Simulation summary

At the PBE0-D3(BJ) level, the gas-phase reaction Y(NMe2)3 → Y(NMe2)2 + NMe2 shows an Y-L bond length in the reactant (L = leaving ligand, bound through N) of 2.154 Å, a total Mayer-Wiberg bond order to the leaving ligand of 0.89, a relaxed force constant of the cleaved bond, before cleavage of 215 N/m, a Bader fragment charge of the leaving ligand before dissociation of -0.69 e and an electronic bond dissociation energy without fragment relaxation of 343 kJ/mol.
At the PBE0-D3(BJ) level, the gas-phase reaction YCl3(NHMe2) → YCl3 + HNMe2 shows an Y-L bond length in the reactant (L = leaving ligand, bound through N) of 2.402 Å, a total Mayer-Wiberg bond order to the leaving ligand of 0.41, a relaxed force constant of the cleaved bond, before cleavage of 103 N/m, a Bader fragment charge of the leaving ligand before dissociation of 0.09 e and an electronic bond dissociation energy without fragment relaxation of 175 kJ/mol.